Computed values

| Crystal | Method | Remark | Log10 of the forward rate constant in s⁻¹ (200 °C) | Log10 of the forward rate constant in s⁻¹ (300 °C) | Log10 of the forward rate constant in s⁻¹ (400 °C) | Log10 of the backward rate constant in s⁻¹ (300 °C, per site at unit coverages) |
|---|---|---|---|---|---|---|
| reaction Al(CH3CH(CH2)CH3)Cl* → Al(CH3CH(CH2)CH3)* + Cl* on Al-terminated θ-CuAl2(001) | harmonic transition-state theory on optB88-vdW//rev-vdW-DF2 | the same calculation in rev-vdW-DF2 missed its lab check on barriers | 7.7 | 8.7 | 9.3 | 11.1 |